DFT results

Al2SnO5 [Pnma] by MACE-MPA-0+D3(BJ) (machine-learned potential) (remark: without LO-TO splitting) => top zone-centre optical mode 953 cm⁻¹
FeSi-type RuSi [P213], +0.75% biaxial strain in the (110) plane by DFT (PBE) => volumetric mass density 8.008 g cm⁻³, average nearest-neighbor distance ⟨dNN⟩ 2.396 Å, d_min(Ru–first shell) 2.389 Å, longest Ru bond length in the first coordination shell 2.920 Å, εzz (z normal to the (110) plane) -0.538 %; vs experiment: unstrained RuSi (FeSi type, P213): density = 8.25 g/cm³